DFT results

With SCAN, we obtain for NiPS3 [C2/m] (biaxial ε_∥ = +0.5%, (001) plane) a net spin moment of 0.0 μB/atom.
With PBE, we obtain for CoAgAl2 [P4/mmm] (biaxial ε_∥ = -2.4%, (001) plane) a net spin moment of 0.1 μB/atom.
With LDA+U, we obtain for Li4CoF7 [F-43m] (biaxial ε_∥ = +1.5%, (001) plane) a net spin moment of 0.3 μB/atom.
Calculations on VCoP [Pnma] with PBE yield a net spin moment of 0.1 μB/atom.
With PBE, we obtain for TiZr2Al [R-3m] (+1.6% uniaxial strain along [11-20]) a net spin moment of 0.0 μB/atom.
With PBE, we obtain for CuMnO2 [P-1] (pressure: 3 GPa) a net spin moment of 0.0 μB/atom.
Calculations on ilmenite TiFeO3 [R-3] with PBEsol yield a net spin moment of 0.8 μB/atom.
Calculations on ZrV2SSe5 [P3m1] (-3.6% (0001) biaxial strain, out-of-plane dimension fixed) with r²SCAN yield a net spin moment of 0.2 μB/atom.
Calculations on HfWTi2O8 [C222] (biaxial ε_∥ = +1%, (001) plane) with revPBE yield a net spin moment of 0.1 μB/atom.
With HSEsol, we obtain for Nb3VO8 [Cmmm] a net spin moment of 0.3 μB/atom.
Calculations on LiVSe2 [R-3m] (pressure: 2 GPa) with PBE yield a net spin moment of 0.5 μB/atom.
Calculations on L12 Ni3Pt with PBEsol yield a net spin moment of 0.6 μB/atom. Experimentally, it has a saturation moment per atom of 0.38 μB (Cu3Au type (L1_2), ordered, annealed, ordered; extrapolated to 0 K).